According to HSE, O interstitial in low-density amorphous InGaZnO4 (5.24 g/cm³) (at a site where it rests at charge 0 as a peroxide ion, with O bonded to Ga at 1.87 Å, Zn at 2.11 Å, and O bonded to Ga at 1.91 Å, In at 2.54 Å, Fermi level at the conduction band minimum, against ½O2) (remark: a learned potential made the glass; not checked against measurements, and a related check on crystals missed; one site in one model) has a charged-state formation energy (q = 0) of 1.19 eV and a charged-state formation energy (q = -2) of -1.16 eV.
At the r2SCAN+rVV10//rev-vdW-DF2 level, adsorbed SiHF2 on Si-terminated NbSi2(10-12) (remark: the same calculation in rev-vdW-DF2 missed its lab check) shows an energy of formation from HF(g), SiH4(g) and H2(g) of -3.32 eV.
According to rev-vdW-DF2, NH2 on Cl/Mo(110) at an Cl precoverage of 8.9 atoms/nm² (1.12 nm² of surface per periodic cell) (remark: this method missed its lab check on clean surfaces) has a formation energy relative to NH3(g) and H2(g) of -0.14 eV and a shift in adsorption energy vs. the clean surface (positive if weaker) of 1.10 eV.
According to rev-vdW-DF2, SiF3 on the silicon-terminated PtSi(011) surface, Miller index referred to axes b < a < c (remark: this method missed its lab check) has an energy of formation from HF(g), SiH4(g) and H2(g) of -4.67 eV.
At the optB88-vdW//rev-vdW-DF2 level, TiH(N(CH3)2)2Cl adsorbed on Al-terminated γ-TiAl(110) (remark: the same calculation in rev-vdW-DF2 missed its lab check) shows a reaction energy of formation from solid titanium and the gases CH4, NH3, HCl and H2 of -1.47 eV.
According to rev-vdW-DF2, NH adsorbed on the Mo/N-terminated (001) surface of β-Mo2N (remark: this method missed its lab check) has a formation energy relative to NH3(g) and H2(g) of -0.87 eV.
At the rev-vdW-DF2 level, P2 adsorbed on the Ru (10-15) facet (remark: this method missed its lab check; some starts fell apart, so it may be short-lived) shows a formation energy relative to PH3(g) and H2(g) of -4.18 eV.
According to r2SCAN+rVV10//rev-vdW-DF2, adsorbed (CH3)3CN on Si-terminated TaSi2(10-12) (remark: the same calculation in rev-vdW-DF2 missed its lab check) has an energy of formation from CH4(g), NH3(g) and H2(g) of 1.88 eV.
According to r2SCAN+rVV10//rev-vdW-DF2, SiH2OC(CH3)(CHC(CH3)(O)) adsorption on Co/Si-terminated CoSi(100) (remark: the same calculation in rev-vdW-DF2 missed its lab check; the slab's lower magnetic state isn't used) has a formation energy relative to CH4(g), H2O(g), SiH4(g) and H2(g) of 2.32 eV.
According to HISS, a substitutional fluorine impurity (F_O) in an amorphous oxide of Ga and Zn in the atomic ratio 2:1 (at an O site with original Ga–O bond lengths of 1.86, 1.92 and 2.02 Å, E_F at the CBM, referenced to ½F2 and ½O2) (remark: a learned potential made the glass; not checked against measurements; one site in one model) has a charged-state formation energy (q = +1) of 0.08 eV and a charged-state formation energy (q = -1) of -0.50 eV.
At the RPBE//rev-vdW-DF2 level, NiCp adsorbed on Al/Ni-terminated NiAl(110) precovered with 12.8 Al per nm² (0.94 nm² cell) (remark: the same calculation in rev-vdW-DF2 missed its lab check on clean surfaces) shows a formation energy relative to Ni(s), CH4(g) and H2(g) of 5.30 eV and a shift in adsorption energy vs. the clean surface (positive if weaker) of -0.86 eV.
At the HSE level, P on In's site near the interface of Al2O3 on In-terminated InP(001) (0.9 Å into the InP from interface 1, the upper cation-terminated (001) face of InP against Al2O3, at a site bonded to 3 O + 2 P, Fermi level at the VBM of InP, against black P and tetragonal In) (remark: one site in one model; a hybrid's energy for a metal is a doubtful reference; not checked against measurements) shows a ΔH_f (q = 0) of 2.76 eV and a ΔH_f (q = -1) of 3.85 eV.